We ran ωB97X-D3(BJ) on the gas-phase addition of SiH$_2$Cl$_2$ to rhodium mono(acetylacetonate) producing RhH(SiHCl$_2$)(acac) (acac: acetylacetonate) (remark: a ground state's spin is unsure) and found that its ΔS$_{TS}$ (298 K, 1 bar, singlet, step 2 of 2, vs. separated reactants) is -205.7 J/(mol K) and its zero-point energy contribution to the transition-state enthalpy relative to the separated reactants (singlet pathway, step 2 of 2) is 7.2 kJ/mol.

We ran PBEsol + Boltzmann transport with a constant relaxation time on Na$_2$Ca$_2$Ta$_3$O$_{10}$ (space group I4/mmm, #139) (cell and coordinates from the r²SCAN meta-GGA) (remark: the same calculation in r2SCAN missed its lab check on Hall coefficients for a constant mean free path; the mean Hall coefficient's sign depends on the scattering that is assumed; may not be converged; so anisotropic that a polycrystal's value can lie far from the mean; numerically unsure, as it hardly conducts in one direction) and found that its normal Hall coefficient at 295 K (low field along a, negative for n-type conduction) is 6.84 ×10⁻¹⁰ m³/C, its ordinary weak-field Hall coefficient at 295 K with the field along the c axis (negative for electron-like carriers) is -14.8 ×10⁻¹⁰ m³/C and its orientationally averaged weak-field ordinary Hall coefficient at 295 K is -0.370 ×10⁻¹⁰ m³/C.

We ran LAK ΔSCF on r2SCAN geometries on an In atom (with a share of the trapped electrons; neighbours O at 2.14, 2.20, 2.20 and 2.47 Å; nearest metal Ga at 2.60 Å; 1.71 Å from the defect) at an O vacancy (charge 0; the missing O was bonded to 1 In and 2 Ga; nearest metals Ga at 1.5 Å, In at 1.7 Å, Ga at 2.5 Å, Zn at 3.3 Å and In at 3.4 Å) in a-InGaZnO$_4$ (low density, 5.53 g/cc) (remark: not checked against measurements; a learned potential made the glass) and found that its In 3d core-level shift (CLS) from the mean In binding energy in the pristine film is -0.30 eV.

We ran ωB97X-D3(BJ) on the gas-phase ligand-exchange TS for TaF$_5$ + Al(CH$_3$)$_3$ → Ta(CH$_3$)F$_4$ + Al(CH$_3$)$_2$F (step 2 of the 2-step singlet mechanism) and found that its tantalum–fluorine distance for the bond that the reaction cleaves is 2.20 Å, its Ta-F Mayer bond order (bond broken by the reaction) is 0.33, its aluminum–carbon distance for the bond that the reaction cleaves is 2.89 Å, its Al-C Mayer bond order (bond broken by the reaction) is 0.09, its d(Ta–C) for the bond formed by the reaction is 2.20 Å and its Mayer bond order (MBO) of the Ta–C bond created during the reaction is 1.00.

We ran rev-vdW-DF2 on MoO$_2$(CH$_3$)Br adsorbed on the Mo (110) facet and found that its Mo–C bond length in the adsorbate is 2.17 Å, its longest C–H bond in the adsorbed species is 1.15 Å and its longest Mo–O bond in the adsorbed species is 2.24 Å.

When an isolated Cu adatom on Co(0001) with 25% Mg in the top layer is calculated with RPBE (remark: the added element's arrangement is assumed), the minimum adatom–Co distance at the TS of the lowest-barrier hop is 2.28 Å, the elevation above the unadsorbed surface's outermost atom at the activated state of the easiest hop is 1.29 Å, the Bader charge at the saddle point for the most favorable hop is -0.40 e and the magnitude of the adatom's Hirshfeld magnetic moment (spin only) at the easiest hop's transition state is 0.04 Bohr magnetons.

When the ligand transfer F* + Hhfac → hfac* + HF, which hands hfac to a top Al atom (originally bonded to 5 F) on a-AlF$_3$ (cell area 1.39 nm²) is calculated with HSE06-D3(BJ)//r2SCAN+rVV10 (remark: not checked against measurements; one site of one small amorphous model; the product has a lower form), the reaction energy from the separated reactants to the separated products is 0.49 eV and the E$_{des}$ of the gaseous product is 0.44 eV.

We ran HSE06 hybrid DFT on the silver interstitial in monoclinic hafnium oxide (space group P2$_1$/c, #14) (M$_{tot}$ = 1 μ_B at q = 0, M$_{tot}$ = 0 μ_B at q = -1) (remark: one charge is never the lowest (negative U); such energies were too low in their lab check) and found that its vertical PL energy, conduction band electron captured by the defect at q = 0 is 0.06 eV and its E$_{abs}$ for electron photoemission to the conduction band from q = -1 (vertical) is 2.55 eV.

We ran B2GP-PLYP-D3(BJ)//ωB97X-D3(BJ) on the gas-phase ion-pair formation e⁻ + GeClBr2 → GeBr2⁺ + Cl⁻ + e⁻ (remark: not checked against measurements) and found that its thermochemical reaction threshold ΔE(0 K) is 8.08 eV.

We ran r2SCAN meta-GGA on a missing zinc atom with added H near the interface of amorphous HfO$_2$ on amorphous InGaZn$_4$O$_7$ (at a depth of 2.2 Å in amorphous InGaZn$_4$O$_7$ from interface 1) (remark: one site in one model; the defect moves or rebonds away from this site; includes a wider rearrangement of the stack; the passivant doesn't stay bonded at the defect; not checked against measurements) and found that its E$_b$(H) referenced to H interstitial 5.8 Å inside a-InGaZn$_4$O$_7$, bound > 0, E$_F$ = E$_V$ of a-InGaZn$_4$O$_7$ is 0.90 eV.

We ran r2SCAN-D4//ωB97X-D3(BJ) on the gas-phase ion-pair formation e⁻ + TiCl3(NEtMe) → TiCl2(NEtMe)⁺ (rearranged) + Cl⁻ + e⁻ (remark: not checked against measurements) and found that its thermochemical reaction threshold ΔE(0 K) is 7.92 eV.

We ran transition-state theory on rev-vdW-DF2//r2SCAN+rVV10 on the reaction IiPr → C9H15N2* + H* (by C-H scission; IiPr = 1,3-diisopropylimidazol-2-ylidene) on clean (110) facet of W (10 Pa gas pressure, 1.13 nm² cell) (remark: this method missed its lab check on sticking probabilities; assumes that the H is carried off) and found that its log10 of the net rate per site in s⁻¹ at 150 °C, ignoring competing reactions is 4.3, its log10 of the net rate per site in s⁻¹ at 250 °C, ignoring competing reactions is 4.3, its log10 of the net rate per site in s⁻¹ at 350 °C, ignoring competing reactions is 4.2 and its log10 of the net rate per site in s⁻¹ at 450 °C, ignoring competing reactions is 4.2.

We ran HSE06 hybrid DFT on an O vacancy with 2 N in place of 2 O beside it near the interface of amorphous Al2O3 on bixbyite In2O3(001) (distance to interface 1: 0.0 Å, bixbyite In$_2$O$_3$ side) (remark: one site in one model) and found that its total spin magnetic moment (q = +2) is 0.00 Bohr magnetons.

When the reaction O-H* + HfI4 → O-HfI3* + HI at a full inhibitor layer of acetic acid (bound by AcOH + OH* → C2H3O2* + H2O; 3.4 per nm²), less one molecule per cell, on OH-terminated amorphous SiO$_2$ (4.1 OH nm⁻²) (10 Pa gas pressure, 1.45 nm² cell) is calculated with transition-state theory on r2SCAN+rVV10 (remark: not checked against measurements; an unconfirmed saddle; one patch of a glass that a learned potential made; the slab has a lower form; with estimated vibrations), the activation energy for reaction out of the adsorbed state from the Arrhenius equation at 250 °C is 0.59 eV, the log10 of the pre-exponential factor for the reaction from the adsorbed state in s⁻¹ at 250 °C is 13.1, the log10 of the first-order rate constant for reaction of the adsorbed species, in s⁻¹, at 250 °C is 7.5, the log10 of the rate constant of the reverse reaction in s⁻¹ at 250 °C is 9.4 and the log10 of the fraction of impinging molecules that react at 250 °C is 0.0.

When the gas-phase reaction FeCp2 + NH3 → FeCp(NH2) + CpH is calculated with PBE0-D3(BJ) (remark: not checked against measurements), the 298 K reaction enthalpy is 141.4 kJ/mol and the entropy of reaction at 298 K and 1 bar is 114 J/(mol K).

When the gas-phase dissociative ionization e⁻ + WOI2 → WOI + I⁺ + 2 e⁻ is calculated with B2GP-PLYP-D3(BJ)//ωB97X-D3(BJ) (remark: not checked against measurements; includes a large, rough spin-orbit shift), the thermochemical reaction threshold ΔE(0 K) is 13.82 eV.

When scission of surface-bound AlH$_2$(CH$_3$) into surface-bound AlH$_2$ and CH$_3$ on the Al termination of θ-CuAl$_2$(001) is calculated with rev-vdW-DF2 (remark: this method puts whole depositions too far uphill), the ΔE$_r$ (each adsorbed species calculated separately) is 0.17 eV.

When gaseous HfF4(OMe2) (name: (dimethyl ether)tetrafluorohafnium) is calculated with ωB97X-D3(BJ), the Hirshfeld charge on Hf is 0.89 e, the charge on each fluorine atom by Hirshfeld partitioning is -0.28 e and the Hirshfeld charge on the dimethyl ether ligand is 0.26 e.

When an O atom (bonded to 3 Ga; 3.88 Å from the defect) at an O vacancy holding two H (charge +2; as one H on metal and a hydroxyl; the missing O was bonded to 3 Ga; nearest metals Ga at 1.8 Å, Ga at 1.9 Å, Ga at 2.4 Å, Ga at 3.1 Å and Ga at 3.5 Å) in amorphous Ga2O3 is calculated with r2SCAN meta-GGA (remark: such values missed their lab check; a learned potential made the glass), the ¹⁷O quadrupolar coupling constant C_Q is 6.33 MHz and the quadrupole asymmetry parameter η is 0.11.

We ran HSE06-D3(BJ)//r2SCAN+rVV10 on the etch step *Mg + *OH + HCl(g) → *Mg-Cl + H2O(g) (HCl turning OH into H2O; once the site has reacted with 1 HCl) on adsorbate-free MgO(100) (in-plane cell area of 1.41 nm²) (remark: not checked against measurements) and found that its energy of adsorption before reaction (negative = favourable) is -0.78 eV and its reaction energy from separated reactants to separated products is 0.42 eV.

We ran PBEsol ΔSCF on r2SCAN+rVV10 geometries on an N atom (in C7H13N2Zr; bonded to 2 H and Zr; donating an H bond to N) of the adsorbed product of the step N-Zr(C5H5)(NMe2)2* + NH3 → N-Zr(C5H5)(NH2)(NMe2)* + HNMe2 (earlier: ZrCp(NMe2)3 binds at N-H and loses NMe2 as HNMe2) on (0001) surface of β-Si$_3$N$_4$ with NH$_2$ and NH coverages of 6.0 and 6.0 nm⁻² (θ = 0.67 nm⁻²) (remark: not checked against measurements; the product may have lower forms) and found that its E$_B$(N 1s) − E$_B$(N 1s of N bonded to 3 H in gas-phase NH$_3$) is -4.16 eV.

When Br_S defect in a free-standing 2H-WS$_2$ monolayer is calculated with HSE06 hybrid DFT (remark: a further charge may be stable), the favored charge state with the Fermi energy at the gap centre is 1 e, the maximum stable charge state is 1 e and the minimum stable charge state is 0.00 e.

When the gas-phase dissociation MoCp(CO)(NO) → MoCp(CO) + NO is calculated with ωB97M-V//ωB97X-D3(BJ) (remark: not checked against measurements; far from the other functionals; a ground state's spin is unsure), the bond dissociation energy D_0 is 2.99 eV.

When the combined attack of HF and H$_3$O⁺ in aqueous solution that cleaves the Si–N bond at a Si(NH$_2$)-NH vertex of the Si$_4$(NH)$_6$ cage (silicon nitride cluster model, H on the other vertices) (3 additional explicit water molecules, 1 M preassociated etchant, alternative associative pathway, not the lowest path found) is calculated with r2SCAN-D4/SMD//B3LYP-D4 (remark: this method missed its lab check; ωB97M-V's Si-N barriers are far below those from measured etch rates), the ΔG‡(25 °C, largest rise from reactants or any earlier minimum) is 22.6 kJ/mol.